DFT results

crystal & symmetry & theory & heat of formation [eV/atom] \\
\hline
Hf2LaNaO6 & #121 & MACE-MPA-0 (machine-learned potential) & -3.4 \\
Sb2GeO5 & #36 & GGA-PBEsol & -1.4 \\